Simulation summary

At the CCSD(T)//ωB97X-D3(BJ) level, the removal of OH from gaseous HfF(OH)3 to leave HfF(OH)2 (remark: not checked against measurements) shows a bond dissociation energy (BDE) at 0 K of 5.72 eV.
According to B2GP-PLYP-D3(BJ)//ωB97X-D3(BJ), the gas-phase ion-pair formation e⁻ + SiH2FCl → SiH2Cl⁺ + F⁻ + e⁻ (remark: not checked against measurements) has a thermodynamic energy threshold E_thr at 0 K of 11.01 eV.
At the r2SCAN+rVV10//rev-vdW-DF2 level, adsorbed BH on Ir(211) with preadsorbed F at 14.6 atoms/nm² (in-plane cell area 1.09 nm²) (remark: the same calculation in rev-vdW-DF2 missed its lab check on clean surfaces; the layer rearranges into a higher form than its reference, and a lower one may exist; the layer has a lower arrangement that the search missed) shows a formation energy relative to BH3(g) and H2(g) of -1.79 eV and an adsorption energy penalty vs. the clean surface (positive = weaker binding) of 0.98 eV.
At the ωB97M-V/SMD//B3LYP-D4 level, the aqueous cleavage of the Ge-O bond of Ge(OH)3-OGeH3 (a cluster model of GeO2) by F⁻ (3 further explicit waters, etchant at 1 mol/L, associative path) (remark: this method missed its lab check) shows a ΔE_elec of the reactant complex vs. separated reactants of -64.0 kJ mol⁻¹, an electronic energy of the first transition state (Ge-F bond formation) relative to the separated reactants of -51.1 kJ mol⁻¹, an electronic energy of INT1 (adduct) relative to the isolated reactants of -72.2 kJ mol⁻¹, an electronic energy of TS2 (2 H transfers) relative to the separated reactants of 3.3 kJ mol⁻¹, an Eel(INT2, adduct) − Eel(separated reactants) of -13.0 kJ mol⁻¹ and an electronic energy of the third transition state (Ge–O bond breaking) with respect to the separated reactants of -10.6 kJ mol⁻¹.